HSE06 on r2SCAN+rVV10 geometries run on gallium-doped wurtzite Zn0.67Mg0.33O (12.5% of the cation sites) with 6.25% compensating cation vacancies, zero stress, single Zn23Mg16Ga6O48 SQS, homogeneous polarization switching via the nonpolar h-BN-like phase (remark: not checked against measurements) finished: ferroelectric switching barrier = 37.2 meV per formula unit
transition-state theory on rev-vdW-DF2//r2SCAN+rVV10 run on clean molybdenum (110) surface, reaction MoO2Cl2 → MoO2Cl* + Cl* at a full inhibitor layer of bis(dimethylamino)dimethylsilane (bound by SiMe2(NMe2)2 → SiC6H17N2* + ½ H2; 2.0 per nm²), 10 Pa gas pressure, 1.54 nm² cell (remark: not checked against measurements; from a constrained structure, not a true saddle; the adsorbed precursor is ionized, so this holds only at about one per cell; the inhibitors move aside, over an unknown barrier; the top may be a constrained point on the way into the layer; with estimated vibrations) finished: k_B T² d ln k/dT for the reaction from the adsorbed state at 400 °C = 0.25 eV, log10 k_fwd (k_fwd in s⁻¹, adsorbed reactant) at 400 °C = 9.9
r2SCAN+rVV10 run on OH-terminated amorphous SiO2 (4.1 OH nm⁻²), C atom (in C4H11OSi; bonded to 3 H and Si; one of 2 alike) of the adsorbed product of the step O-H* + SiMe3(OEt) → O-SiMe2(OEt)* + CH4, adsorbed at an areal density of 0.69/nm² (remark: one small patch, and a learned potential made the glass; the surface is metastable, as it has a lower form; the product may have lower forms) finished: C–H bond length = 1.09 Å, C–Si bond length = 1.84 Å, vertical offset Δz from the highest non-H atom of the pre-adsorption surface = 1.7 Å
ωB97M-V/SMD//B3LYP-D4 run on the aqueous cleavage of the Si-H bond of Si(OSiH3)3-H (a cluster model of silicon's native oxide) by H3PO4, 3 further explicit waters, etchant at 1 mol/L, associative path (remark: this method missed its lab check) finished: Gibbs free energy barrier at 25 °C (largest rise from the reactants or any preceding minimum) = 113.4 kJ mol⁻¹, base-10 logarithm of the per-bond Eyring rate in s⁻¹ at 25 °C and an etchant concentration of 1 mol L⁻¹ = -7.1, log10 of the bimolecular Eyring rate constant per bond (L mol⁻¹ s⁻¹, 25 °C, dilute limit) = -7.1